Relaxed structures from a DFT study of these cases:
- Sn on Zn's site with added H near the interface of amorphous Al2O3 on ZnO(11-20)
- Sn on Zn's site near the interface of amorphous Al2O3 on ZnO(11-20)

They can include metastable forms and reference structures, such as a clean host or a free molecule. Learned potentials proposed many of the starting structures, and made any amorphous part.

A periodic cell (Al50HO139SnZn63, charge +3), relaxed in r2SCAN:
254
Lattice="11.2082 0 0 0 10.4233 0 0 0 24.4161" pbc="T T T"
Zn 7.532 2.687 0.236
O 3.936 7.148 0.511
O 9.644 1.727 0.592
Zn 3.817 5.149 0.617
O 7.563 10.038 0.609
Zn 9.548 10.194 0.591
O 7.552 4.579 0.723
Zn 1.848 2.605 0.789
O 1.859 4.613 0.768
O 9.461 7.267 0.849
Zn 1.993 7.905 0.769
Zn 7.631 7.92 0.824
O 2.001 9.803 0.82
Zn 3.745 0.069 0.918
O 3.769 2.073 0.856
Zn 9.303 5.235 0.932
O 6.696 2.065 2.217
Zn 10.319 2.515 2.244
Zn 6.622 5.19 2.247
Zn 4.816 7.79 2.225
Zn 6.721 0.117 2.296
O 4.715 4.638 2.298
O 4.873 9.777 2.33
Zn 1.018 10.397 2.336
O 1.012 1.957 2.393
Zn 4.865 2.674 2.391
O 10.396 4.506 2.383
O 1.11 7.166 2.43
O 6.666 7.184 2.359
Zn 10.471 7.804 2.422
O 10.378 9.759 2.354
Zn 1.02 5.216 2.463
Zn 7.594 2.618 3.844
O 9.448 1.952 3.934
O 7.565 4.584 3.936
Zn 3.849 5.222 3.936
O 3.888 7.196 3.89
Zn 7.608 7.792 3.946
O 7.604 9.775 3.91
Zn 3.885 10.402 3.895
Zn 9.463 10.402 3.94
O 3.876 1.958 3.962
Zn 2.001 2.568 3.956
O 2.006 4.543 4.019
Zn 9.437 5.16 3.976
O 9.468 7.138 3.999
Zn 2.03 7.833 3.997
O 2.017 9.8 3.998
O 6.677 1.958 5.532
Zn 4.823 2.601 5.533
Zn 10.399 2.569 5.516
Zn 6.665 5.188 5.532
Zn 4.827 7.787 5.487
O 4.835 9.762 5.526
Zn 6.697 10.409 5.506
O 1.061 1.945 5.599
O 10.406 4.54 5.6
O 4.79 4.57 5.575
Zn 1.051 5.188 5.59
O 1.077 7.164 5.617
O 6.676 7.162 5.596
Zn 10.411 7.774 5.572
O 10.404 9.754 5.592
Zn 1.045 10.4 5.558
Zn 3.83 0.008 6.989
Zn 7.631 2.566 7.114
O 3.877 7.179 7.147
O 9.486 1.921 7.179
O 3.875 1.956 7.208
Zn 2 2.6 7.158
O 7.604 4.536 7.165
O 2.003 4.563 7.232
Zn 9.476 5.15 7.2
Zn 3.854 5.197 7.157
O 9.483 7.129 7.21
Zn 2.008 7.796 7.191
Zn 7.632 7.766 7.17
O 7.609 9.742 7.155
O 2.007 9.78 7.236
Zn 9.473 10.373 7.183
Zn 4.909 2.668 8.682
Zn 4.86 7.672 8.713
O 4.824 9.757 8.703
Zn 0.942 10.403 8.733
O 1.102 1.935 8.825
O 6.691 1.908 8.791
Zn 10.402 2.545 8.77
O 10.416 4.512 8.844
O 4.811 4.596 8.826
Zn 1.046 5.186 8.808
Zn 6.714 5.183 8.758
O 1.081 7.171 8.847
Zn 10.403 7.753 8.793
Zn 6.813 10.371 8.779
O 6.72 7.166 8.869
O 10.356 9.731 8.876
Sn 3.821 0.028 10.225
O 7.636 4.493 10.334
O 9.499 1.828 10.397
O 3.946 1.983 10.434
Zn 7.653 2.524 10.374
Zn 1.981 2.705 10.355
O 3.91 7.136 10.366
O 9.54 7.088 10.433
Zn 2.022 7.654 10.434
O 2 9.736 10.406
O 1.99 4.637 10.475
Zn 3.892 5.113 10.469
Zn 9.511 5.093 10.492
Zn 7.69 7.748 10.466
O 7.572 9.719 10.452
Zn 9.478 10.265 10.568
O 4.869 9.568 11.703
Zn 10.512 2.404 11.933
O 1.218 1.807 11.97
Zn 6.811 5.054 12.026
Zn 4.938 7.438 11.973
O 6.744 1.841 12.086
O 10.529 4.362 12.076
O 4.884 4.58 12.149
Zn 10.441 7.628 12.084
O 6.781 7.051 12.238
O 1.24 7.27 12.241
O 10.486 9.608 12.204
Zn 6.747 10.26 12.219
Zn 4.913 2.589 12.317
Zn 1.109 5.201 12.254
Zn 1.106 10.266 12.252
H 4.129 9.553 12.405
O 8.043 4.123 13.129
O 9.25 6.51 13.211
O 8.043 9.271 13.231
O 2.817 9.504 13.198
O 2.485 4.216 13.252
O 9.343 1.528 13.408
O 3.593 1.672 13.416
Al 7.796 2.448 13.45
Al 2.057 2.524 13.402
O 3.779 6.833 13.402
Al 7.882 7.552 13.597
Al 2.346 7.827 13.571
Al 9.684 4.828 13.664
Al 3.943 5.082 13.754
Al 9.598 9.951 13.934
Al 3.755 0.17 14.331
O 0.275 5.548 14.342
O 0.658 2.87 14.366
O 5.433 10.149 14.386
O 11.202 0.276 14.557
O 6.828 1.996 14.823
Al 10.444 1.969 14.839
O 9.989 8.356 14.824
O 4.918 4.122 14.855
O 9.565 3.682 15.068
O 1.42 8.173 15.066
Al 11.201 7.08 15.156
O 7.551 7.348 15.334
Al 6.794 0.266 15.376
Al 1.299 4.305 15.395
O 8.578 10.398 15.507
O 2.847 5.522 15.57
O 2.599 0.309 15.695
Al 1.008 9.866 15.745
Al 6.205 3.214 15.966
O 2.459 3.023 16.076
Al 3.821 4.107 16.321
O 6.866 4.873 16.258
O 4.991 7.716 16.309
Al 9.014 7.811 16.281
Al 6.347 6.556 16.434
O 10.181 1.802 16.589
O 10.338 6.679 16.626
Al 9.947 3.554 16.817
O 4.723 2.62 16.927
O 0.311 4.396 16.874
O 6.332 0.069 17.049
Al 3.191 1.568 17.013
Al 3.486 6.732 16.972
Al 9.458 0.191 17.112
O 11.142 9.753 17.202
O 7.331 2.756 17.344
O 4.536 5.345 17.485
O 1.768 6.769 17.681
O 8.752 8.819 17.676
Al 5.043 9.12 17.677
O 3.928 0.054 17.884
Al 7.433 4.598 17.937
Al 0.184 5.903 18.002
O 7.228 6.615 17.998
Al 7.024 1.274 18.235
O 9.196 4.458 18.158
O 3.9 7.867 18.406
O 2.137 1.56 18.507
O 8.674 0.747 18.621
O 2.805 4.117 18.916
Al 7.625 8.114 18.888
Al 11.124 9.028 18.873
Al 4.513 4.514 19.096
O 10.709 7.302 19.117
Al 2.372 7.611 19.139
O 6.171 9.121 19.149
Al 1.325 3.044 19.158
O 6.269 4.177 19.236
Al 2.84 0.106 19.263
O 1.653 9.205 19.292
O 10.86 2.386 19.351
O 0.399 4.741 19.404
Al 9.975 3.952 19.759
O 6.286 1.485 19.915
Al 9.69 1.263 20.106
O 10.397 9.95 20.181
O 8.648 2.782 20.31
Al 6.978 3.139 20.539
O 2.185 6.618 20.49
O 8.182 7.74 20.5
Al 5.752 10.265 20.474
Al 2.346 4.79 20.726
Al 9.819 6.962 20.654
O 3.946 10.282 20.679
O 4.205 4.731 20.83
O 1.752 3.041 20.918
O 9.493 5.236 20.913
O 6.891 4.387 21.816
O 11.052 7.66 21.763
O 6.672 9.651 21.849
O 1.395 0.14 22.012
O 10.147 1.158 21.971
Al 10.886 9.901 21.96
Al 5.306 5.081 22.145
O 5.472 6.842 22.142
Al 7.118 7.782 22.126
Al 1.646 1.942 22.233
Al 1.613 7.097 22.151
O 1.845 5.278 22.398
Al 3.149 10.098 22.357
Al 8.666 4.937 22.51
O 2.943 8.262 22.539
O 3.306 1.558 22.735
O 8.495 6.789 22.785
O 8.792 3.291 23.104
Al 10.116 2.247 23.377
Al 4.587 7.909 23.407
O 0.672 2.721 23.527
O 4.64 4.16 23.528
O 10.165 9.216 23.452
O 6.129 1.561 23.644
O 10.304 5.312 23.604
Al 10.221 7.362 23.565
O 4.527 9.796 23.583
Al 6.371 10.151 23.619
Al 4.558 2.384 23.684
Al 0.844 5.099 23.795
O 6.397 8.236 23.816
O 0.866 6.993 23.922

A periodic cell (Al50HO139SnZn63, charge +3), relaxed in r2SCAN:
254
Lattice="11.2082 0 0 0 10.4233 0 0 0 24.4161" pbc="T T T"
Zn 7.531 2.691 0.237
O 3.934 7.152 0.51
O 9.647 1.732 0.592
Zn 3.816 5.153 0.616
O 7.563 10.042 0.608
Zn 9.548 10.199 0.593
O 7.551 4.585 0.718
Zn 1.849 2.61 0.79
O 1.859 4.615 0.768
Zn 1.991 7.908 0.77
Zn 7.63 7.924 0.824
O 2 9.805 0.819
Zn 3.744 0.072 0.918
O 3.769 2.076 0.853
Zn 9.303 5.238 0.934
O 9.46 7.27 0.85
O 6.697 2.067 2.213
Zn 10.32 2.516 2.246
Zn 6.622 5.192 2.244
Zn 4.815 7.792 2.225
Zn 6.721 0.119 2.296
O 4.716 4.64 2.295
O 4.873 9.779 2.328
Zn 1.018 10.398 2.337
O 1.013 1.958 2.392
Zn 4.865 2.676 2.389
O 10.396 4.508 2.382
O 1.109 7.168 2.431
O 6.665 7.186 2.358
Zn 10.47 7.806 2.424
O 10.377 9.761 2.355
Zn 1.02 5.217 2.463
Zn 7.594 2.617 3.842
O 9.448 1.951 3.934
O 7.566 4.584 3.931
Zn 3.849 5.222 3.934
O 3.888 7.196 3.889
Zn 7.607 7.791 3.945
O 7.603 9.774 3.908
Zn 3.885 10.4 3.895
Zn 9.462 10.401 3.942
O 3.876 1.957 3.957
Zn 2.001 2.567 3.956
O 2.006 4.542 4.017
Zn 9.436 5.159 3.976
O 9.467 7.138 4
Zn 2.03 7.832 3.998
O 2.017 9.8 3.997
O 6.678 1.954 5.528
Zn 4.824 2.598 5.528
Zn 10.398 2.565 5.516
Zn 6.665 5.185 5.529
Zn 4.827 7.786 5.487
O 4.833 9.76 5.524
Zn 6.696 10.405 5.506
O 1.06 1.942 5.597
O 10.406 4.537 5.598
O 4.791 4.567 5.569
Zn 1.05 5.184 5.589
O 1.076 7.16 5.616
O 6.676 7.159 5.594
Zn 10.411 7.771 5.573
O 10.405 9.751 5.592
Zn 1.045 10.396 5.558
Zn 3.828 0.005 6.993
Zn 7.631 2.558 7.112
O 3.875 7.17 7.144
O 9.486 1.915 7.179
O 3.872 1.954 7.197
Zn 1.999 2.594 7.157
O 7.606 4.529 7.159
O 2.001 4.558 7.231
Zn 9.477 5.146 7.199
Zn 3.854 5.189 7.151
O 9.486 7.124 7.213
Zn 2.008 7.788 7.191
Zn 7.633 7.759 7.168
O 7.615 9.736 7.15
O 2.004 9.772 7.234
Zn 9.479 10.367 7.187
Zn 4.904 2.654 8.677
Zn 4.86 7.667 8.709
O 4.82 9.748 8.684
Zn 0.961 10.396 8.739
O 1.101 1.928 8.826
O 6.689 1.897 8.785
Zn 10.405 2.537 8.769
O 10.419 4.505 8.842
O 4.81 4.584 8.817
Zn 1.048 5.179 8.808
Zn 6.711 5.172 8.751
O 1.079 7.165 8.849
Zn 10.402 7.75 8.796
Zn 6.805 10.358 8.77
O 6.719 7.153 8.863
O 10.368 9.728 8.883
Zn 1.999 2.691 10.348
O 7.633 4.481 10.327
Sn 3.878 10.414 10.264
O 9.498 1.823 10.397
O 3.946 1.963 10.422
Zn 7.646 2.511 10.369
O 3.915 7.132 10.366
O 9.533 7.079 10.433
Zn 2.03 7.645 10.43
O 2.02 9.735 10.432
O 7.565 9.704 10.442
O 1.998 4.625 10.473
Zn 3.901 5.121 10.459
Zn 9.504 5.085 10.48
Zn 7.679 7.736 10.465
Zn 9.452 10.261 10.556
O 4.835 9.564 11.752
Zn 10.499 2.415 11.934
O 1.212 1.814 11.973
Zn 6.809 5.055 12.016
Zn 4.938 7.544 11.976
O 6.738 1.818 12.074
O 10.521 4.368 12.076
O 4.892 4.537 12.121
Zn 10.431 7.608 12.085
Zn 1.11 5.176 12.241
O 6.769 7.043 12.242
O 1.236 7.255 12.238
O 10.455 9.589 12.201
Zn 6.685 10.218 12.21
Zn 1.03 10.293 12.153
Zn 4.901 2.544 12.264
H 3.642 9.451 12.562
O 8.036 4.111 13.12
O 9.238 6.51 13.227
O 8.022 9.275 13.236
O 2.843 9.442 13.233
O 2.49 4.205 13.256
O 9.336 1.53 13.406
O 3.584 1.641 13.403
Al 7.778 2.435 13.434
Al 2.055 2.513 13.42
O 3.786 6.802 13.379
Al 7.865 7.555 13.601
Al 2.323 7.728 13.601
Al 9.668 4.825 13.662
Al 3.98 5.049 13.691
Al 9.58 9.952 13.937
O 0.281 5.562 14.34
Al 3.793 0.183 14.367
O 0.646 2.878 14.363
O 5.445 10.138 14.436
O 11.196 0.277 14.548
O 6.823 2 14.822
Al 10.434 1.973 14.838
O 9.97 8.362 14.836
O 4.918 4.134 14.851
O 9.562 3.693 15.073
O 1.402 8.178 15.058
Al 11.176 7.083 15.16
O 7.533 7.351 15.339
Al 6.805 0.277 15.397
Al 1.298 4.319 15.392
O 8.582 10.412 15.514
O 2.823 5.538 15.593
O 2.592 0.307 15.683
Al 0.994 9.872 15.743
O 2.463 3.024 16.05
Al 6.204 3.22 15.965
Al 3.816 4.124 16.308
O 6.865 4.877 16.258
O 4.978 7.725 16.313
Al 8.993 7.806 16.291
Al 6.328 6.555 16.44
O 10.186 1.808 16.59
O 10.323 6.676 16.632
Al 9.952 3.56 16.818
O 4.717 2.633 16.921
O 0.317 4.402 16.877
Al 3.188 1.58 17.01
Al 3.474 6.739 16.981
O 6.338 0.08 17.067
Al 9.46 0.197 17.117
O 11.142 9.758 17.204
O 7.33 2.76 17.344
O 4.543 5.357 17.48
O 1.758 6.789 17.691
O 8.748 8.827 17.68
Al 5.04 9.126 17.68
O 3.921 0.06 17.873
Al 7.435 4.602 17.936
Al 0.181 5.911 18.006
O 7.228 6.623 17.994
Al 7.03 1.284 18.245
O 9.198 4.461 18.16
O 3.897 7.873 18.416
O 2.136 1.571 18.5
O 8.68 0.755 18.625
O 2.805 4.129 18.906
Al 7.621 8.121 18.891
Al 11.121 9.033 18.878
Al 4.515 4.522 19.091
O 10.703 7.308 19.12
Al 2.37 7.623 19.148
Al 1.324 3.055 19.157
O 6.27 4.182 19.235
O 6.165 9.124 19.155
Al 2.838 0.116 19.259
O 1.65 9.217 19.297
O 10.861 2.393 19.355
O 0.399 4.748 19.406
Al 9.974 3.958 19.762
O 6.287 1.492 19.92
Al 9.691 1.27 20.111
O 10.395 9.956 20.185
O 8.647 2.788 20.311
Al 6.978 3.147 20.542
O 2.182 6.625 20.493
O 8.178 7.745 20.502
Al 5.75 10.271 20.478
Al 2.347 4.798 20.725
Al 9.815 6.968 20.659
O 3.944 10.292 20.676
O 4.205 4.738 20.824
O 1.758 3.047 20.914
O 9.491 5.241 20.915
O 6.89 4.395 21.817
O 11.051 7.665 21.765
O 6.671 9.657 21.851
O 1.393 0.149 22.014
O 10.147 1.164 21.973
Al 10.886 9.907 21.963
Al 5.303 5.088 22.143
O 5.47 6.848 22.142
Al 7.115 7.787 22.128
Al 1.647 1.951 22.231
Al 1.611 7.1 22.156
O 1.846 5.282 22.399
Al 3.147 10.105 22.356
Al 8.664 4.942 22.514
O 2.94 8.268 22.538
O 3.305 1.565 22.733
O 8.495 6.795 22.785
O 8.789 3.294 23.103
Al 10.116 2.254 23.377
Al 4.585 7.915 23.407
O 0.672 2.735 23.523
O 4.638 4.165 23.525
O 10.167 9.22 23.455
O 6.129 1.566 23.643
O 10.302 5.315 23.604
Al 10.221 7.366 23.568
O 4.526 9.802 23.581
Al 6.37 10.156 23.619
Al 4.557 2.389 23.683
Al 0.843 5.096 23.793
O 6.394 8.241 23.817
O 0.865 6.994 23.924

A periodic cell (Al50HO139SnZn63, charge +3), relaxed in r2SCAN:
254
Lattice="11.2082 0 0 0 10.4233 0 0 0 24.4161" pbc="T T T"
Zn 7.529 2.68 0.24
O 3.933 7.143 0.516
O 9.637 1.724 0.593
Zn 3.816 5.144 0.624
O 7.558 10.032 0.608
Zn 9.543 10.19 0.592
O 7.548 4.577 0.718
Zn 1.847 2.601 0.788
O 1.856 4.608 0.768
Zn 1.99 7.903 0.769
Zn 7.627 7.917 0.828
O 1.996 9.802 0.805
Zn 3.742 0.061 0.925
O 3.767 2.066 0.856
Zn 9.298 5.232 0.939
O 9.458 7.263 0.85
O 6.696 2.065 2.211
Zn 10.32 2.513 2.243
Zn 6.621 5.187 2.246
Zn 4.813 7.787 2.235
Zn 6.717 0.116 2.296
O 4.714 4.636 2.304
O 4.869 9.776 2.338
O 10.377 9.757 2.349
Zn 1.019 10.394 2.329
O 1.012 1.954 2.392
Zn 4.863 2.672 2.391
O 10.396 4.505 2.384
O 1.111 7.164 2.429
O 6.663 7.181 2.361
Zn 10.47 7.802 2.424
Zn 1.021 5.213 2.467
Zn 7.594 2.618 3.84
O 9.448 1.952 3.932
O 7.565 4.585 3.936
Zn 3.853 5.223 3.948
O 3.891 7.197 3.904
Zn 7.607 7.792 3.948
O 7.602 9.775 3.904
Zn 3.889 10.399 3.915
Zn 9.462 10.401 3.936
O 3.879 1.958 3.964
Zn 2.003 2.567 3.954
O 2.009 4.542 4.019
Zn 9.437 5.16 3.979
O 9.468 7.138 3.999
Zn 2.031 7.833 3.997
O 2.019 9.8 3.983
O 6.682 1.96 5.528
Zn 4.828 2.604 5.533
Zn 10.401 2.569 5.512
Zn 6.668 5.192 5.535
Zn 4.827 7.793 5.507
O 4.833 9.768 5.548
Zn 1.051 10.399 5.549
Zn 6.697 10.409 5.503
O 1.063 1.947 5.596
O 10.407 4.541 5.602
O 4.793 4.575 5.587
Zn 1.054 5.188 5.593
O 1.079 7.163 5.615
O 6.678 7.166 5.597
Zn 10.414 7.777 5.57
O 10.408 9.757 5.579
Zn 3.849 0.012 7.043
Zn 2.015 2.606 7.145
Zn 7.635 2.568 7.109
O 7.616 9.75 7.146
O 9.49 1.925 7.179
O 3.886 1.969 7.204
O 7.604 4.538 7.17
O 2.012 4.568 7.231
Zn 3.868 5.198 7.178
Zn 9.476 5.156 7.2
O 9.484 7.133 7.207
O 3.889 7.178 7.174
Zn 2.019 7.796 7.187
Zn 7.631 7.773 7.172
O 2.021 9.775 7.203
Zn 9.484 10.373 7.178
Zn 4.899 2.65 8.694
Zn 10.439 2.553 8.748
Zn 4.86 7.715 8.742
O 4.808 9.789 8.748
Zn 1.014 10.418 8.72
O 6.699 1.923 8.797
O 1.129 1.954 8.825
O 10.426 4.519 8.841
Zn 1.06 5.183 8.81
Zn 6.7 5.183 8.758
O 1.09 7.164 8.841
Zn 10.416 7.76 8.782
O 10.422 9.737 8.838
Zn 6.791 10.378 8.762
O 4.8 4.586 8.867
O 6.712 7.162 8.86
Zn 7.726 2.549 10.332
Zn 2.028 2.706 10.345
O 7.636 4.512 10.341
O 9.557 1.839 10.39
O 9.54 7.09 10.419
O 3.929 7.236 10.43
Zn 2.02 7.677 10.423
O 2.01 9.747 10.394
O 7.68 9.707 10.362
Sn 3.895 10.333 10.417
O 3.948 1.921 10.468
O 2.014 4.643 10.482
Zn 9.517 5.101 10.482
Zn 3.899 5.234 10.485
Zn 7.678 7.74 10.456
Zn 9.547 10.273 10.513
O 5.051 9.655 11.797
Zn 10.538 2.402 11.947
O 1.288 1.799 11.993
O 6.794 1.868 12.039
Zn 5.011 2.66 11.993
Zn 6.81 5.114 12.026
O 10.517 4.358 12.081
Zn 10.425 7.636 12.068
Zn 4.918 7.719 12.105
Zn 6.857 10.275 12.084
O 4.873 4.604 12.152
Zn 1.097 5.207 12.233
O 6.756 7.083 12.247
O 1.214 7.263 12.223
O 10.469 9.618 12.197
Zn 1.081 10.25 12.21
O 8.009 4.146 13.147
O 9.242 6.519 13.205
O 8.037 9.294 13.238
O 2.695 9.554 13.176
O 2.465 4.213 13.26
O 9.33 1.544 13.406
Al 2.015 2.54 13.433
Al 7.78 2.462 13.446
O 3.749 6.854 13.414
Al 2.311 7.859 13.537
O 3.704 1.804 13.604
Al 7.875 7.571 13.585
Al 9.661 4.833 13.663
Al 3.916 5.097 13.752
Al 9.591 9.959 13.932
H 4.172 2.479 14.21
Al 3.754 0.038 14.287
O 0.266 5.546 14.341
O 0.609 2.881 14.361
O 5.393 10.08 14.53
O 11.174 0.288 14.569
O 6.804 1.968 14.809
Al 10.407 1.968 14.849
O 4.816 3.948 14.805
O 9.989 8.361 14.817
O 9.536 3.692 15.078
Al 11.193 7.078 15.147
O 1.411 8.162 15.063
O 7.562 7.343 15.329
Al 6.789 0.24 15.397
Al 1.279 4.312 15.385
O 8.577 10.394 15.52
O 2.866 5.497 15.563
O 2.59 0.29 15.657
Al 0.993 9.856 15.726
O 2.434 2.99 16.039
Al 6.182 3.164 15.978
O 6.782 4.85 16.234
O 4.992 7.688 16.311
Al 9.021 7.822 16.275
Al 3.784 4.075 16.354
Al 6.361 6.559 16.419
O 10.166 1.809 16.599
O 10.336 6.68 16.622
Al 9.941 3.56 16.819
O 4.693 2.584 16.93
O 0.308 4.397 16.87
Al 3.169 1.517 16.995
Al 3.491 6.717 16.974
O 6.345 0.063 17.082
Al 9.459 0.19 17.119
O 11.136 9.747 17.199
O 7.312 2.746 17.343
O 4.51 5.312 17.493
O 1.771 6.752 17.676
O 8.744 8.806 17.682
Al 5.043 9.108 17.673
O 3.908 0.023 17.869
Al 7.404 4.589 17.924
Al 0.182 5.901 18
O 7.224 6.587 17.987
O 9.172 4.451 18.152
Al 7.031 1.266 18.252
O 3.901 7.849 18.405
O 2.122 1.537 18.494
O 8.678 0.74 18.628
O 2.796 4.087 18.907
Al 7.618 8.092 18.886
Al 11.12 9.019 18.872
Al 4.5 4.494 19.106
O 10.706 7.292 19.116
Al 2.372 7.596 19.136
Al 1.315 3.023 19.158
O 6.255 4.159 19.235
O 6.161 9.093 19.155
Al 2.833 0.089 19.261
O 10.85 2.378 19.349
O 1.649 9.188 19.29
O 0.39 4.73 19.396
Al 9.962 3.945 19.755
O 6.284 1.471 19.923
Al 9.687 1.255 20.113
O 10.396 9.942 20.181
O 8.64 2.773 20.307
Al 6.972 3.13 20.545
O 2.176 6.603 20.485
O 8.176 7.722 20.497
Al 5.748 10.247 20.475
Al 2.328 4.777 20.727
Al 9.815 6.952 20.656
O 3.942 10.271 20.675
O 4.188 4.718 20.833
O 1.742 3.026 20.917
O 9.491 5.226 20.914
O 6.883 4.382 21.816
O 11.049 7.656 21.761
O 6.67 9.638 21.849
O 1.392 0.129 22.009
O 10.144 1.149 21.971
Al 10.884 9.889 21.96
Al 5.295 5.073 22.147
O 5.465 6.832 22.143
Al 1.608 7.089 22.15
Al 7.112 7.771 22.128
Al 1.641 1.93 22.236
O 1.831 5.269 22.396
Al 3.146 10.088 22.358
Al 8.663 4.93 22.515
O 2.941 8.251 22.535
O 3.303 1.55 22.732
O 8.494 6.783 22.783
O 8.786 3.281 23.098
Al 10.112 2.239 23.377
Al 4.583 7.901 23.411
O 0.668 2.708 23.528
O 4.632 4.152 23.53
O 10.16 9.21 23.452
O 6.126 1.554 23.64
O 10.298 5.304 23.607
Al 10.215 7.357 23.568
O 4.524 9.787 23.583
Al 6.367 10.143 23.618
Al 4.554 2.375 23.684
Al 0.839 5.097 23.8
O 6.393 8.226 23.816
O 0.862 6.988 23.921
